Relaxed structures from a DFT study of these cases:
- bis(N,N'-diisopropylacetamidinato)cobalt adsorbed on bare TiN(100)
- the reaction Co(iPr-amd)2 → C16H33CoN4* + H* (by C-H scission, with the H going to the surface's N; Co(iPr-amd)2 = bis(N,N'-diisopropylacetamidinato)cobalt) on bare TiN(100)

They can include metastable forms and reference structures, such as a clean host or a free molecule. Learned potentials proposed many of the starting structures, and made any amorphous part.

A slab (C16CoH34N84Ti80, net moment 3 μB), relaxed in r2SCAN+rVV10 with the first 80 atoms held:
215
Lattice="13.3585 0 0 0 13.3585 0 0 0 30" pbc="T T F"
N 0 0 6
N 6.679 0 6
Ti 4.676 0.668 6
Ti 11.355 0.668 6
N 2.672 1.336 6
N 9.351 1.336 6
Ti 0.668 2.004 6
Ti 7.347 2.004 6
N 5.343 2.672 6
N 12.023 2.672 6
Ti 3.34 3.34 6
Ti 10.019 3.34 6
N 1.336 4.008 6
N 8.015 4.008 6
Ti 6.011 4.676 6
Ti 12.691 4.676 6
N 4.008 5.343 6
N 10.687 5.343 6
Ti 2.004 6.011 6
Ti 8.683 6.011 6
N 0 6.679 6
N 6.679 6.679 6
Ti 4.676 7.347 6
Ti 11.355 7.347 6
N 2.672 8.015 6
N 9.351 8.015 6
Ti 0.668 8.683 6
Ti 7.347 8.683 6
N 5.343 9.351 6
N 12.023 9.351 6
Ti 3.34 10.019 6
Ti 10.019 10.019 6
N 1.336 10.687 6
N 8.015 10.687 6
Ti 6.011 11.355 6
Ti 12.691 11.355 6
N 4.008 12.023 6
N 10.687 12.023 6
Ti 2.004 12.691 6
Ti 8.683 12.691 6
Ti 0 0 8.112
Ti 6.679 0 8.112
N 4.676 0.668 8.112
N 11.355 0.668 8.112
Ti 2.672 1.336 8.112
Ti 9.351 1.336 8.112
N 0.668 2.004 8.112
N 7.347 2.004 8.112
Ti 5.343 2.672 8.112
Ti 12.023 2.672 8.112
N 3.34 3.34 8.112
N 10.019 3.34 8.112
Ti 1.336 4.008 8.112
Ti 8.015 4.008 8.112
N 6.011 4.676 8.112
N 12.691 4.676 8.112
Ti 4.008 5.343 8.112
Ti 10.687 5.343 8.112
N 2.004 6.011 8.112
N 8.683 6.011 8.112
Ti 0 6.679 8.112
Ti 6.679 6.679 8.112
N 4.676 7.347 8.112
N 11.355 7.347 8.112
Ti 2.672 8.015 8.112
Ti 9.351 8.015 8.112
N 0.668 8.683 8.112
N 7.347 8.683 8.112
Ti 5.343 9.351 8.112
Ti 12.023 9.351 8.112
N 3.34 10.019 8.112
N 10.019 10.019 8.112
Ti 1.336 10.687 8.112
Ti 8.015 10.687 8.112
N 6.011 11.355 8.112
N 12.691 11.355 8.112
Ti 4.008 12.023 8.112
Ti 10.687 12.023 8.112
N 2.004 12.691 8.112
N 8.683 12.691 8.112
N 6.679 0 10.241
Ti 4.669 0.667 10.234
Ti 11.355 0.667 10.226
N 2.672 1.337 10.23
N 9.351 1.335 10.239
Ti 0.674 2.002 10.232
Ti 7.347 2.005 10.224
N 5.343 2.672 10.24
N 12.024 2.672 10.242
Ti 3.338 3.336 10.231
Ti 10.016 3.337 10.222
N 1.336 4.008 10.241
N 8.014 4.008 10.238
Ti 6.012 4.677 10.225
Ti 12.692 4.679 10.23
N 4.007 5.344 10.241
N 10.687 5.344 10.24
Ti 2.001 6.013 10.227
Ti 8.682 6.01 10.225
N 0 6.679 10.237
N 6.68 6.68 10.239
Ti 4.678 7.349 10.225
Ti 11.361 7.352 10.231
N 2.671 8.017 10.238
N 9.351 8.015 10.238
Ti 0.659 8.682 10.234
Ti 7.344 8.685 10.226
N 5.343 9.352 10.236
N 12.023 9.352 10.235
Ti 3.341 10.021 10.226
Ti 10.027 10.017 10.23
N 1.336 10.687 10.246
N 8.017 10.687 10.241
Ti 12.688 11.349 10.235
Ti 6.008 11.355 10.226
N 4.007 12.023 10.232
N 10.687 12.022 10.238
Ti 2.006 12.696 10.228
Ti 8.685 12.69 10.226
N 0 13.357 10.239
Ti 6.683 0.001 12.235
Ti 2.671 1.333 12.241
Ti 9.351 1.337 12.235
Ti 5.346 2.676 12.235
Ti 12.021 2.673 12.236
Ti 1.336 4.011 12.236
Ti 8.016 4.008 12.235
Ti 4.008 5.345 12.237
Ti 10.684 5.34 12.233
Ti 0.002 6.68 12.246
Ti 6.678 6.679 12.236
Ti 2.674 8.016 12.231
Ti 9.345 8.014 12.231
Ti 5.345 9.352 12.237
Ti 1.339 10.693 12.247
Ti 8.017 10.687 12.236
Ti 4.01 12.017 12.235
Ti 10.686 12.026 12.238
Ti 13.356 13.353 12.238
Ti 12.021 9.349 12.253
N 4.681 0.669 12.388
N 11.354 0.669 12.385
N 0.665 2.005 12.392
N 7.347 2.004 12.391
N 3.341 3.343 12.395
N 10.019 3.34 12.392
N 6.011 4.676 12.391
N 12.689 4.674 12.395
N 2.006 6.012 12.39
N 8.682 6.011 12.392
N 4.675 7.348 12.392
N 11.35 7.341 12.374
N 0.673 8.686 12.377
N 7.348 8.683 12.393
N 3.339 10.019 12.372
N 10.015 10.018 12.388
N 6.015 11.354 12.385
N 12.691 11.358 12.387
N 2.005 12.691 12.372
N 8.683 12.692 12.394
H 3.49 0.796 14.628
H 12.418 9.596 14.63
H 4.506 12.18 14.608
H 1.817 1.465 14.663
H 0.773 7.607 14.732
H 11.138 8.335 14.726
H 4.058 9.713 14.802
H 13.134 0.891 14.89
H 12.789 6.442 14.945
H 11.711 12.19 14.898
C 2.567 0.883 15.21
C 11.787 8.994 15.304
H 5.689 10.165 15.368
C 0.117 7.125 15.463
H 10.88 0.228 15.624
C 4.618 10.261 15.563
C 4.197 11.724 15.574
C 2.025 12.89 15.571
N 2.76 11.788 15.718
C 11.713 12.89 15.739
C 13.044 0.269 15.801
N 0.745 12.64 15.83
H 11.174 9.702 15.864
H 2.81 1.454 16.11
H 0.744 6.53 16.132
C 12.704 8.2 16.23
H 4.399 9.807 16.534
H 6.03 12.384 16.528
Co 1.229 10.859 16.608
H 4.702 0.18 16.687
H 11.568 12.31 16.655
C 4.951 12.477 16.672
N 0.248 9.127 16.874
C 13.082 1.201 17.013
H 12.25 1.908 16.985
H 12.071 7.703 16.978
H 0.652 1.771 17.054
H 4.694 12.052 17.645
H 13.005 0.609 17.928
C 0.502 9.147 18.178
N 1.219 10.215 18.506
H 0.055 7.115 18.705
C 0.008 8.11 19.146
H 2.552 12.385 19.179
H 3.808 10.144 19.257
H 12.323 8.305 19.408
C 1.756 10.49 19.819
H 3.004 8.71 19.898
H 0.934 12.492 19.878
C 3.102 9.792 20.013
C 1.903 11.999 19.97
H 0.59 8.114 20.064
H 1.063 10.138 20.597
H 2.339 12.259 20.936
H 3.52 9.998 21.001

A slab (C16CoH34N84Ti80, net moment 2.3 μB), relaxed in r2SCAN+rVV10 with the first 80 atoms held:
215
Lattice="13.3585 0 0 0 13.3585 0 0 0 30" pbc="T T F"
N 0 0 6
N 6.679 0 6
Ti 4.676 0.668 6
Ti 11.355 0.668 6
N 2.672 1.336 6
N 9.351 1.336 6
Ti 0.668 2.004 6
Ti 7.347 2.004 6
N 5.343 2.672 6
N 12.023 2.672 6
Ti 3.34 3.34 6
Ti 10.019 3.34 6
N 1.336 4.008 6
N 8.015 4.008 6
Ti 6.011 4.676 6
Ti 12.691 4.676 6
N 4.008 5.343 6
N 10.687 5.343 6
Ti 2.004 6.011 6
Ti 8.683 6.011 6
N 0 6.679 6
N 6.679 6.679 6
Ti 4.676 7.347 6
Ti 11.355 7.347 6
N 2.672 8.015 6
N 9.351 8.015 6
Ti 0.668 8.683 6
Ti 7.347 8.683 6
N 5.343 9.351 6
N 12.023 9.351 6
Ti 3.34 10.019 6
Ti 10.019 10.019 6
N 1.336 10.687 6
N 8.015 10.687 6
Ti 6.011 11.355 6
Ti 12.691 11.355 6
N 4.008 12.023 6
N 10.687 12.023 6
Ti 2.004 12.691 6
Ti 8.683 12.691 6
Ti 0 0 8.112
Ti 6.679 0 8.112
N 4.676 0.668 8.112
N 11.355 0.668 8.112
Ti 2.672 1.336 8.112
Ti 9.351 1.336 8.112
N 0.668 2.004 8.112
N 7.347 2.004 8.112
Ti 5.343 2.672 8.112
Ti 12.023 2.672 8.112
N 3.34 3.34 8.112
N 10.019 3.34 8.112
Ti 1.336 4.008 8.112
Ti 8.015 4.008 8.112
N 6.011 4.676 8.112
N 12.691 4.676 8.112
Ti 4.008 5.343 8.112
Ti 10.687 5.343 8.112
N 2.004 6.011 8.112
N 8.683 6.011 8.112
Ti 0 6.679 8.112
Ti 6.679 6.679 8.112
N 4.676 7.347 8.112
N 11.355 7.347 8.112
Ti 2.672 8.015 8.112
Ti 9.351 8.015 8.112
N 0.668 8.683 8.112
N 7.347 8.683 8.112
Ti 5.343 9.351 8.112
Ti 12.023 9.351 8.112
N 3.34 10.019 8.112
N 10.019 10.019 8.112
Ti 1.336 10.687 8.112
Ti 8.015 10.687 8.112
N 6.011 11.355 8.112
N 12.691 11.355 8.112
Ti 4.008 12.023 8.112
Ti 10.687 12.023 8.112
N 2.004 12.691 8.112
N 8.683 12.691 8.112
N 6.681 0.001 10.239
Ti 4.666 0.677 10.23
N 9.356 1.336 10.237
Ti 7.348 2.004 10.237
N 5.34 2.671 10.237
Ti 3.323 3.316 10.247
Ti 10.028 3.33 10.227
N 8.014 4.007 10.237
Ti 12.688 4.648 10.227
Ti 6.001 4.671 10.231
N 4.003 5.337 10.231
N 10.684 5.343 10.23
Ti 2.006 6.008 10.217
Ti 8.676 6.013 10.224
N 6.676 6.677 10.237
N 13.355 6.674 10.228
Ti 4.678 7.349 10.223
Ti 11.351 7.35 10.215
N 2.672 8.014 10.231
N 9.349 8.015 10.236
Ti 0.668 8.682 10.214
Ti 7.347 8.683 10.223
N 5.346 9.352 10.236
N 12.024 9.354 10.231
Ti 3.344 10.014 10.218
Ti 10.017 10.018 10.224
N 1.339 10.691 10.228
N 8.019 10.69 10.238
Ti 6.02 11.354 10.223
Ti 12.692 11.368 10.225
N 4.01 12.023 10.231
N 10.692 12.03 10.232
Ti 2.003 12.72 10.228
Ti 8.695 12.697 10.233
N 0.001 0.002 10.258
Ti 11.374 0.692 10.257
N 2.669 1.337 10.272
Ti 0.664 1.999 10.265
N 12.025 2.672 10.277
N 1.333 4.003 10.258
Ti 5.339 2.673 12.25
Ti 8.004 4.014 12.227
Ti 4.007 5.353 12.225
Ti 10.677 5.364 12.218
Ti 6.678 6.679 12.234
Ti 13.354 6.694 12.211
Ti 2.671 8.016 12.222
Ti 9.35 8.018 12.232
Ti 5.345 9.349 12.233
Ti 12.026 9.349 12.221
Ti 1.344 10.668 12.21
Ti 8.017 10.688 12.234
Ti 4.015 12.005 12.218
Ti 10.689 12.01 12.232
Ti 6.687 13.353 12.23
Ti 9.355 1.336 12.253
Ti 1.331 4.032 12.291
N 12.679 4.707 12.332
N 2.02 12.658 12.324
Ti 0.008 13.322 12.307
N 4.683 0.65 12.369
N 11.361 0.663 12.376
Ti 2.698 1.312 12.398
N 0.664 2 12.363
N 7.346 2.005 12.396
Ti 11.994 2.707 12.422
N 3.337 3.349 12.366
N 10.007 3.36 12.355
N 6.007 4.68 12.395
N 1.995 6.02 12.356
N 8.677 6.017 12.395
N 4.673 7.349 12.393
N 11.352 7.353 12.385
N 0.669 8.682 12.395
N 7.347 8.683 12.39
N 3.343 10.013 12.387
N 10.021 10.016 12.392
N 6.017 11.349 12.393
N 12.699 11.338 12.354
N 8.687 12.687 12.396
Co 0.718 2.195 14.378
H 3.03 4.823 14.425
H 11.521 12.599 14.356
H 5.303 1.852 14.501
H 9.283 2.225 14.492
H 10.396 0.822 14.576
H 4.162 3.224 14.64
N 2.463 1.085 14.718
N 12.103 2.992 14.697
H 0.248 11.039 14.845
H 10.808 5.254 14.885
H 0.96 6.323 14.926
H 3.724 12.163 14.873
N 0.576 13.135 14.907
C 1.88 13.239 15.026
C 9.972 1.657 15.128
N 0.605 4.244 15.062
C 12.655 4.191 15.078
H 12.218 6.302 15.141
H 2.311 11.127 15.144
C 4.608 2.384 15.163
H 11.301 11.033 15.188
C 11.756 12.024 15.252
C 2.8 5.335 15.36
C 11.758 5.353 15.421
H 3.271 6.32 15.356
C 13.27 11.917 15.422
C 2.772 12.079 15.408
C 1.293 5.463 15.531
C 3.551 1.419 15.683
C 11.056 2.576 15.674
H 4.093 0.505 15.941
H 9.379 1.252 15.951
H 5.201 2.771 15.995
H 10.53 3.472 16.022
H 11.304 12.552 16.093
H 3.237 4.75 16.171
H 11.511 5.406 16.484
H 3.016 12.051 16.471
H 12.379 1.125 16.566
H 2.291 2.817 16.747
C 11.76 1.965 16.887
C 0.171 11.659 16.911
C 2.9 1.937 16.967
C 1.022 5.758 17.009
H 1.189 11.353 17.137
H 13.35 6.032 17.217
H 1.658 6.583 17.338
H 12.864 10.866 17.259
H 2.235 1.178 17.39
H 12.423 2.7 17.353
H 13.304 12.561 17.485
H 11.046 1.62 17.64
H 1.272 4.879 17.608
H 3.647 2.199 17.721

A slab (C16CoH34N84Ti80, net moment 3 μB), relaxed in r2SCAN+rVV10 with the first 80 atoms held:
215
Lattice="13.3585 0 0 0 13.3585 0 0 0 30" pbc="T T F"
N 0 0 6
N 6.679 0 6
Ti 4.676 0.668 6
Ti 11.355 0.668 6
N 2.672 1.336 6
N 9.351 1.336 6
Ti 0.668 2.004 6
Ti 7.347 2.004 6
N 5.343 2.672 6
N 12.023 2.672 6
Ti 3.34 3.34 6
Ti 10.019 3.34 6
N 1.336 4.008 6
N 8.015 4.008 6
Ti 6.011 4.676 6
Ti 12.691 4.676 6
N 4.008 5.343 6
N 10.687 5.343 6
Ti 2.004 6.011 6
Ti 8.683 6.011 6
N 0 6.679 6
N 6.679 6.679 6
Ti 4.676 7.347 6
Ti 11.355 7.347 6
N 2.672 8.015 6
N 9.351 8.015 6
Ti 0.668 8.683 6
Ti 7.347 8.683 6
N 5.343 9.351 6
N 12.023 9.351 6
Ti 3.34 10.019 6
Ti 10.019 10.019 6
N 1.336 10.687 6
N 8.015 10.687 6
Ti 6.011 11.355 6
Ti 12.691 11.355 6
N 4.008 12.023 6
N 10.687 12.023 6
Ti 2.004 12.691 6
Ti 8.683 12.691 6
Ti 0 0 8.112
Ti 6.679 0 8.112
N 4.676 0.668 8.112
N 11.355 0.668 8.112
Ti 2.672 1.336 8.112
Ti 9.351 1.336 8.112
N 0.668 2.004 8.112
N 7.347 2.004 8.112
Ti 5.343 2.672 8.112
Ti 12.023 2.672 8.112
N 3.34 3.34 8.112
N 10.019 3.34 8.112
Ti 1.336 4.008 8.112
Ti 8.015 4.008 8.112
N 6.011 4.676 8.112
N 12.691 4.676 8.112
Ti 4.008 5.343 8.112
Ti 10.687 5.343 8.112
N 2.004 6.011 8.112
N 8.683 6.011 8.112
Ti 0 6.679 8.112
Ti 6.679 6.679 8.112
N 4.676 7.347 8.112
N 11.355 7.347 8.112
Ti 2.672 8.015 8.112
Ti 9.351 8.015 8.112
N 0.668 8.683 8.112
N 7.347 8.683 8.112
Ti 5.343 9.351 8.112
Ti 12.023 9.351 8.112
N 3.34 10.019 8.112
N 10.019 10.019 8.112
Ti 1.336 10.687 8.112
Ti 8.015 10.687 8.112
N 6.011 11.355 8.112
N 12.691 11.355 8.112
Ti 4.008 12.023 8.112
Ti 10.687 12.023 8.112
N 2.004 12.691 8.112
N 8.683 12.691 8.112
N 0.001 0 10.24
N 6.68 0.002 10.24
Ti 4.677 0.671 10.226
Ti 11.356 0.667 10.225
N 2.673 1.336 10.236
N 9.351 1.336 10.239
Ti 0.673 2.007 10.228
Ti 7.349 2.011 10.232
N 5.342 2.674 10.241
N 12.021 2.671 10.239
Ti 3.336 3.345 10.234
Ti 10.011 3.341 10.228
N 1.337 4.008 10.229
N 8.014 4.008 10.235
Ti 6.015 4.673 10.238
Ti 12.698 4.673 10.229
N 10.689 5.343 10.238
Ti 2.005 6.007 10.233
Ti 8.679 6.005 10.227
N 0 6.68 10.238
N 6.678 6.679 10.24
Ti 4.673 7.344 10.23
Ti 11.353 7.35 10.224
N 2.672 8.014 10.237
N 9.35 8.015 10.238
Ti 0.671 8.683 10.227
Ti 7.348 8.683 10.226
N 5.344 9.35 10.238
N 12.023 9.351 10.239
Ti 3.341 10.017 10.225
Ti 10.019 10.022 10.224
N 1.336 10.686 10.239
N 8.015 10.687 10.239
Ti 6.011 11.354 10.224
Ti 12.69 11.352 10.224
N 4.008 12.023 10.239
N 10.687 12.023 10.239
Ti 2.003 12.689 10.226
Ti 8.682 12.691 10.226
N 4.009 5.343 10.25
Ti 6.678 0 12.235
Ti 2.677 1.329 12.233
Ti 9.35 1.333 12.235
Ti 5.34 2.675 12.242
Ti 12.02 2.67 12.232
Ti 1.333 4.004 12.24
Ti 10.691 5.346 12.229
Ti 6.681 6.681 12.236
Ti 13.356 6.685 12.23
Ti 2.674 8.019 12.238
Ti 9.351 8.015 12.234
Ti 5.346 9.354 12.233
Ti 12.022 9.352 12.236
Ti 1.336 10.687 12.236
Ti 8.016 10.687 12.236
Ti 4.008 12.02 12.234
Ti 10.688 12.023 12.235
Ti 0 13.356 12.236
Ti 8.017 4.009 12.256
Ti 4.005 5.345 12.267
N 4.675 0.666 12.378
N 11.354 0.667 12.392
N 0.666 1.998 12.386
N 7.346 2 12.392
N 3.338 3.336 12.379
N 10.026 3.338 12.382
N 6.008 4.678 12.389
N 12.687 4.677 12.391
N 2.002 6.014 12.378
N 8.687 6.015 12.373
N 4.679 7.35 12.376
N 11.354 7.348 12.393
N 0.668 8.684 12.395
N 7.348 8.683 12.393
N 3.341 10.02 12.389
N 10.019 10.019 12.391
N 6.012 11.356 12.393
N 12.691 11.355 12.392
N 2.005 12.688 12.394
N 8.683 12.69 12.391
H 1.389 2.934 14.644
H 7.312 4.21 14.588
H 0.981 4.684 14.613
H 9.102 4.024 14.712
H 3.927 7.846 14.695
H 3.145 1.625 14.784
H 5.644 1.64 14.932
H 1.752 6.616 14.878
H 7.608 6.755 15.107
C 1.453 3.88 15.188
C 8.158 4.017 15.265
H 9.357 6.518 15.26
C 2.871 4.222 15.526
H 4.954 0.169 15.636
N 3.336 5.473 15.634
C 3.314 7.884 15.6
H 2.696 8.785 15.58
C 5.024 1.253 15.745
C 3.645 1.897 15.737
H 8.009 3.019 15.682
C 2.46 6.631 15.722
N 3.819 3.332 15.791
C 8.407 6.476 15.801
H 0.851 3.762 16.092
C 8.139 5.079 16.36
H 3.999 7.952 16.452
H 8.422 7.217 16.603
H 5.528 1.484 16.688
Co 4.91 4.753 16.666
H 2.711 0.267 16.82
C 2.799 1.354 16.888
H 1.794 1.775 16.888
N 6.849 5.034 17.007
C 1.667 6.663 17.028
H 8.935 4.836 17.079
H 1.02 5.792 17.138
H 1.041 7.558 17.075
H 3.274 1.605 17.839
H 2.358 6.682 17.875
C 6.655 5.123 18.318
N 5.367 4.998 18.616
H 8.434 6.106 18.998
H 2.821 4.681 19.257
C 7.766 5.304 19.313
H 8.363 4.391 19.378
H 3.885 7.008 19.662
H 3.707 3.239 19.759
C 3.523 4.287 19.997
C 4.821 5.083 19.953
H 7.387 5.535 20.305
H 5.514 7.111 20.331
C 4.584 6.539 20.359
H 5.515 4.63 20.676
H 3.058 4.347 20.982
H 4.167 6.607 21.366

A slab (C16CoH34N84Ti80, net moment 2.3 μB), relaxed in r2SCAN+rVV10 with the first 80 atoms held:
215
Lattice="13.3585 0 0 0 13.3585 0 0 0 30" pbc="T T F"
N 0 0 6
N 6.679 0 6
Ti 4.676 0.668 6
Ti 11.355 0.668 6
N 2.672 1.336 6
N 9.351 1.336 6
Ti 0.668 2.004 6
Ti 7.347 2.004 6
N 5.343 2.672 6
N 12.023 2.672 6
Ti 3.34 3.34 6
Ti 10.019 3.34 6
N 1.336 4.008 6
N 8.015 4.008 6
Ti 6.011 4.676 6
Ti 12.691 4.676 6
N 4.008 5.343 6
N 10.687 5.343 6
Ti 2.004 6.011 6
Ti 8.683 6.011 6
N 0 6.679 6
N 6.679 6.679 6
Ti 4.676 7.347 6
Ti 11.355 7.347 6
N 2.672 8.015 6
N 9.351 8.015 6
Ti 0.668 8.683 6
Ti 7.347 8.683 6
N 5.343 9.351 6
N 12.023 9.351 6
Ti 3.34 10.019 6
Ti 10.019 10.019 6
N 1.336 10.687 6
N 8.015 10.687 6
Ti 6.011 11.355 6
Ti 12.691 11.355 6
N 4.008 12.023 6
N 10.687 12.023 6
Ti 2.004 12.691 6
Ti 8.683 12.691 6
Ti 0 0 8.112
Ti 6.679 0 8.112
N 4.676 0.668 8.112
N 11.355 0.668 8.112
Ti 2.672 1.336 8.112
Ti 9.351 1.336 8.112
N 0.668 2.004 8.112
N 7.347 2.004 8.112
Ti 5.343 2.672 8.112
Ti 12.023 2.672 8.112
N 3.34 3.34 8.112
N 10.019 3.34 8.112
Ti 1.336 4.008 8.112
Ti 8.015 4.008 8.112
N 6.011 4.676 8.112
N 12.691 4.676 8.112
Ti 4.008 5.343 8.112
Ti 10.687 5.343 8.112
N 2.004 6.011 8.112
N 8.683 6.011 8.112
Ti 0 6.679 8.112
Ti 6.679 6.679 8.112
N 4.676 7.347 8.112
N 11.355 7.347 8.112
Ti 2.672 8.015 8.112
Ti 9.351 8.015 8.112
N 0.668 8.683 8.112
N 7.347 8.683 8.112
Ti 5.343 9.351 8.112
Ti 12.023 9.351 8.112
N 3.34 10.019 8.112
N 10.019 10.019 8.112
Ti 1.336 10.687 8.112
Ti 8.015 10.687 8.112
N 6.011 11.355 8.112
N 12.691 11.355 8.112
Ti 4.008 12.023 8.112
Ti 10.687 12.023 8.112
N 2.004 12.691 8.112
N 8.683 12.691 8.112
N 6.675 0.001 10.227
Ti 11.366 0.657 10.229
N 9.35 1.338 10.233
Ti 0.681 1.979 10.226
Ti 7.331 1.999 10.231
N 5.336 2.664 10.239
N 12.022 2.673 10.232
Ti 3.337 3.321 10.229
Ti 10.007 3.346 10.218
N 1.333 4.004 10.232
N 8.008 4.005 10.237
Ti 6.01 4.673 10.229
Ti 12.686 4.684 10.218
N 4.005 5.338 10.233
N 10.684 5.344 10.235
Ti 2.003 6.012 10.216
Ti 8.683 6.011 10.222
N 0 6.682 10.234
N 6.68 6.678 10.236
Ti 4.678 7.342 10.216
Ti 11.353 7.346 10.224
N 2.674 8.019 10.231
N 9.355 8.018 10.237
Ti 0.667 8.686 10.225
Ti 7.355 8.679 10.221
N 5.346 9.35 10.227
N 12.027 9.356 10.235
Ti 3.339 10.04 10.225
Ti 10.031 10.027 10.231
N 8.018 10.687 10.233
Ti 6.006 11.366 10.218
Ti 12.707 11.373 10.245
N 10.692 12.023 10.23
Ti 8.686 12.691 10.229
N 0.005 0 10.261
Ti 4.651 0.652 10.26
N 2.67 1.332 10.277
N 1.341 10.693 10.264
N 4.007 12.021 10.277
Ti 2.01 12.699 10.276
Ti 6.697 0.002 12.239
Ti 9.351 1.347 12.22
Ti 5.332 2.673 12.242
Ti 12.012 2.692 12.213
Ti 1.325 4.023 12.216
Ti 8.009 4.005 12.235
Ti 4.004 5.35 12.223
Ti 10.684 5.347 12.232
Ti 0 6.681 12.23
Ti 6.679 6.676 12.232
Ti 2.675 8.003 12.217
Ti 9.351 8.018 12.234
Ti 5.353 9.325 12.212
Ti 12.022 9.345 12.228
Ti 8.022 10.679 12.221
Ti 10.685 12.028 12.249
Ti 13.319 0.027 12.347
N 0.644 2.036 12.322
N 3.356 9.989 12.336
Ti 1.352 10.666 12.296
N 6.033 11.34 12.329
N 4.674 0.666 12.372
N 11.342 0.689 12.361
Ti 2.646 1.353 12.382
N 7.345 2.008 12.392
N 10.012 3.347 12.392
N 3.322 3.351 12.362
N 6.005 4.676 12.394
N 12.685 4.682 12.391
N 2.002 6.013 12.393
N 8.681 6.012 12.389
N 4.677 7.34 12.384
N 11.354 7.348 12.391
N 0.675 8.678 12.387
N 7.352 8.678 12.396
N 10.024 10.015 12.393
N 12.697 11.348 12.355
Ti 4.065 11.979 12.39
N 2.004 12.68 12.381
N 8.686 12.692 12.383
H 5.839 0.094 14.226
H 11.746 11.816 14.34
Co 2.121 12.556 14.402
H 13.104 9.962 14.505
H 10.26 12.819 14.519
H 4.838 1.649 14.645
H 4.228 3.319 14.611
N 0.026 0.35 14.729
N 2.147 1.263 14.753
H 6.286 10.831 14.784
N 4.298 11.579 14.788
H 3.607 8.432 14.86
H 7.417 12.835 14.854
C 0.822 1.377 15.03
C 11.187 12.486 14.998
H 11.5 1.234 15.144
H 0.807 3.506 15.098
C 6.348 12.943 15.05
C 4.354 2.429 15.23
H 5.194 9.129 15.18
C 3.549 10.533 15.188
N 2.236 10.721 15.195
C 5.685 11.593 15.309
C 12.06 0.326 15.41
H 12.583 2.783 15.402
H 1.653 8.714 15.529
C 4.142 9.173 15.462
C 0.292 2.677 15.591
C 13.293 9.972 15.58
C 3.011 1.947 15.759
H 6.231 0.258 15.903
C 1.397 9.727 15.874
H 10.89 11.89 15.862
H 13.008 10.952 15.956
H 5.01 2.685 16.065
H 2.5 2.837 16.13
H 12.668 9.214 16.056
H 4.059 8.845 16.499
H 3.667 0.067 16.578
H 0.448 2.796 16.664
C 5.788 11.329 16.817
C 12.229 0.282 16.933
C 3.196 0.987 16.934
H 5.504 10.321 17.109
H 6.822 11.483 17.137
H 12.771 12.735 17.216
H 12.774 1.135 17.33
H 11.249 0.256 17.415
H 2.229 0.719 17.369
C 1.598 9.813 17.392
H 5.16 12.035 17.365
H 3.819 1.427 17.717
H 2.637 9.677 17.689
H 1.283 10.801 17.737
H 0.993 9.061 17.904
